DFT results

Compound; System; Method; Remark; Initial-state part of the Be 1s shift (relative to Be on Al's site at charge -1) [eV]; Final-state (screening) part of the Be 1s shift (relative to Be on Al's site at charge -1) [eV]
w-aluminum nitride; pair made of a Be substitutional on Al and a Ti substitutional on Al, charge 0, atom: Be with 4 N at 1.80 to 1.93 Å, part of the defect; r2SCAN ΔSCF; "such values missed their lab check, which had only other elements; functionals differ on Be's initial-state shifts"; 0.66; 0.02